tetragonal HfMnRh4Zn2 (P4/mmm) by r2SCAN -> mean Bader charge (Hf) 1.74 e, mean Bader charge (Mn) 0.86 e, mean Bader charge (Rh) -0.81 e, mean Bader charge (Zn) 0.33 e
tetragonal NbAgIn2 (P4/mmm) by r2SCAN -> mean Bader charge (Nb) 0.70 e, mean Bader charge (Ag) -0.55 e, mean Bader charge (In) -0.07 e
triclinic AuP10 (P-1) by r2SCAN+rVV10 -> mean Bader charge (Au) -0.16 e, mean Bader charge (P) 0.02 e
orthorhombic HfTi6Sn (Amm2) by r2SCAN -> mean Bader charge (Hf) -0.26 e, mean Bader charge (Ti) 0.33 e, mean Bader charge (Sn) -1.70 e
cubic Gd4Ru6O19 (I23) by r2SCAN -> mean Bader charge (Gd) 2.25 e, mean Bader charge (Ru) 1.87 e, mean Bader charge (O) -1.06 e
(O2)ZrF5 (Cmmm) by r2SCAN+rVV10 -> mean Bader charge (Zr) 2.89 e, mean Bader charge (O) 0.29 e, mean Bader charge (F) -0.69 e
C14H10N2O (P21) by r2SCAN+rVV10 -> mean Bader charge (C) 0.18 e, mean Bader charge (H) 0.13 e, mean Bader charge (O) -1.21 e, mean Bader charge (N) -1.31 e
orthorhombic Mn3Pt (Pmmn) by r2SCAN -> mean Bader charge (Mn) 0.56 e, mean Bader charge (Pt) -1.67 e
monoclinic Ba6AsP2S (P2_1/c) by r2SCAN+rVV10 -> mean Bader charge (Ba) 1.21 e, mean Bader charge (As) -1.87 e, mean Bader charge (P) -1.94 e, mean Bader charge (S) -1.51 e
tetragonal Ba3Rh4Sn16 (I4/mmm) by r2SCAN -> mean Bader charge (Ba) 1.31 e, mean Bader charge (Rh) -0.99 e, mean Bader charge (Sn) 0.00 e
monoclinic Na5TeO6 (C2/m) by r2SCAN -> mean Bader charge (Na) 0.87 e, mean Bader charge (Te) 3.37 e, mean Bader charge (O) -1.29 e
Ba4Mg3 (R-3m) by r2SCAN -> mean Bader charge (Ba) 0.86 e, mean Bader charge (Mg) -1.15 e